Calculated properties

tetragonal TiAuAl2 in P4/mmm by AM05+SOC -> density of states within about 0.4 eV of the Fermi level 0.484 states/eV per atom
La2YIrO7 in Ama2 by r²SCAN+rVV10 (remark: doubtful: it includes the strain energy of another functional's geometry) -> formation energy -2.94 eV/atom
tetragonal CoNiCu3 in I4mm by PET-OMat-S (machine-learned potential) -> volume 11.4 Å³/atom
orthorhombic Cd2OSe (100) surface in Pnma, 6.0 Å thick film by HSE06 -> computed band gap 1.34 eV
cubic HfZrMoIr in F-43m, neutral Mo-on-Hf antisite, 32 atoms per supercell, pure elements as reference by r²SCAN+SOC (remark: doubtful: it includes the strain energy of another functional's geometry) -> formation energy 0.75 eV
cubic Ba2CrNbO6 in Fm-3m by PBEsol+SOC (remark: not the ground state) -> largest spin moment on one atom 2.665 μB, largest orbital moment on one atom, in size 0.038 μB
rhombohedral La8SbP3Te4 in R-3m, neutral Te vacancy (site 2 of 2), 32-atom host supercell by PBEsol -> density of states within about 0.4 eV of the Fermi level 0.529 states/eV per atom
L10 NiPt in P4/mmm, W substituting for Pt, site fraction 1/16 by r²SCAN+rVV10 -> density of states within about 0.4 eV of the Fermi level 1.028 states/eV per atom, spin polarisation near the Fermi level -49.96 %, net spin moment of the cell 15.95 μB, largest spin moment on one atom 0.892 μB
NiV2S4 in C2/m, (001) surface, 15.6 Å film by PBEsol -> mean distance to the nearest neighbour 2.213 Å, distance between the film's outermost nuclei 14.91 Å, shortest distance between two atoms 2.107 Å
VMo2 in I4/mmm, (001) surface, 13.8 Å film by rev-vdW-DF2 -> density of states within about 0.2 eV of the Fermi level 1.123 states/eV per atom
orthorhombic TaIr in Pmma, vanadium substituting for Ir (site 2 of 2), 8.33% V substitution by vdW-DF-cx -> density of states within about 0.4 eV of the Fermi level 0.761 states/eV per atom
Cu3Au-type PdCu3, Li substituting for Cu, 8.33% Li substitution by r2SCAN -> density of states within about 0.4 eV of the Fermi level 0.302 states/eV per atom
In3Ga5N4As4 in P3m1 by PBEsol -> computed gap between filled and empty levels 0.000 eV
trigonal CdTiTeO6 in P312 by r2SCAN -> lattice constant a 5.161 Å, lattice constant c 4.807 Å
trigonal Na2LiCoH6 (11-20) surface in P-3m1, 10.0 Å thick film by PBEsol -> surface energy 0.42 J/m2
Ga3Al2N2P3 in I-4m2, (100) surface, 5.4 Å film by HSE06 (remark: doubtful: it includes the strain energy of another functional's geometry) -> surface energy 1.00 J/m2
cubic VAl12 in Im-3, Ga substituting for Al, site fraction 1/24 by LDA (remark: doubtful: it includes the strain energy of another functional's geometry) -> substitution energy 0.01 eV
MnSe in Amm2 by r²SCAN+rVV10 -> computed widest gap near the Fermi level 1.224 eV, computed gap between filled and empty levels 1.224 eV; vs expt.: MnSe (NaCl type, Fm-3m): band gap 2.5 eV
Au2AgIn2 in Pmmn, (100) surface, 9.2 Å film by WC (remark: doubtful: it includes the strain energy of another functional's geometry) -> surface energy 0.93 J/m2
tetragonal BeCd4Te5 in I-4, Zn substituting for Cd, site fraction 1/12 by DD-RSH-CAM -> computed widest gap near the Fermi level 2.246 eV, computed gap between filled and empty levels 2.246 eV
ZrTeS4 in P2/m, sheet, 1 layer by LDA -> ionization energy 6.17 eV
L12 Au3Cu, Pd substituting for Cu, 12.5% Pd substitution by r2SCAN -> lattice constant a 4.019 Å, mean distance from the doped site to its 12 nearest neighbours 2.871 Å, change in volume per atom 0.609 %
tetragonal K2CdGeS4 in I-42m by PBEsol -> volume 23.8 Å³/atom
tetragonal ordered Mg0.4Zn0.6S (100) surface in I-4m2, 7.7 Å thick film by HSE06 -> surface energy 0.51 J/m2
beta-indium(II) selenide, Cd substituting for In, site fraction 1/16 by r²SCAN+D3(BJ) (remark: doubtful) -> substitution energy 0.90 eV
tetragonal Ni4Zn3Ge in I4/mmm by HSE06 -> density of states within about 0.2 eV of the Fermi level 0.369 states/eV per atom
Zr2V3Pt in P63/mmc, neutral V vacancy, 36-atom cell, from the pure elements by r²SCAN+SOC (remark: doubtful: it includes the strain energy of another functional's geometry) -> formation energy 2.81 eV
rhombohedral NbSeTe in R3m, 2D form, 1L nanosheet by HSE06+D3(BJ) (remark: doubtful: it includes the strain energy of another functional's geometry) -> formation energy -0.52 eV/atom
hexagonal CoPt5 (10-10) surface in P-62m, 12.3 Å thick film by HSE06 -> work function 5.00 eV
tetragonal ZrV2B2 in I4/mmm, Mo substituting for vanadium, site fraction 1/10 by r2SCAN -> lattice constant a 3.430 Å, lattice constant c 9.990 Å, mean distance from the doped site to its 8 nearest neighbours 2.419 Å, change in volume per atom 1.005 %
tetragonal ordered In0.25Al0.75P in P-4m2, Pb substituting for In, site fraction 1/4 by PBEsol -> substitution energy 1.62 eV
monoclinic Na2HSI in P21/m, neutral I vacancy, 40 atoms per supercell, pure elements as reference by PET-OMat-S+D3(BJ) (machine-learned potential) -> formation energy 2.97 eV